First-principles data

Within HSE06 on r²SCAN geometries, an O atom (neighbours Zn at 1.87 Å (which has 2 O), Zn at 1.89 Å (4 O), Zn at 1.89 Å (4 O); 5.05 Å from the defect) at an O vacancy holding one H (charge 0; as H on metal; the missing O was bonded to 2 Ga and 1 Zn; nearest metals Ga at 1.7 Å, Zn at 2.0 Å, Ga at 2.9 Å, Zn at 3.0 Å and Zn at 3.3 Å) in amorphous Ga-Zn oxide (Ga:Zn = 1:5) (remark: a learned potential made the glass; it may ionize in a larger cell; this form is never the stable one in HSE06) is found to have a net s spin on the atom (in its PAW sphere) of 0.007 electrons and a net p spin on the atom (in its PAW sphere) of 0.026 electrons.
Within DD-r²SCAN, an In vacancy adjacent to an interstitial F atom (V_In–F_i) in cubic In2O3 (on the In site with 6 O neighbours at a mean 2.19 Å, net spin 1 μB at charge -1 and 0 μB at charge -2) (remark: one charge is never the lowest (negative U); the same atoms are lower as another defect; a lower electronic state was found; it has rearranged away from the named sites; such values missed their lab check) is found to have a relaxation energy (charge -2, from the geometry of charge -1) of 3.12 eV.